Computed values

[rev-vdW-DF2] α-cristobalite SiO2(101) with 4.9 single silanols per nm², band of the O-H stretch of weakly hydrogen-bonded OH bonded to Si (the higher in wavenumber of 2 such; one mode per cell) at the reacting site after the step O-H* + BCl3 → O-BCl2* + HCl, 1.6 nm² cell (remark: the product may have lower forms): bond length averaged over the stretching bonds = 0.976 Å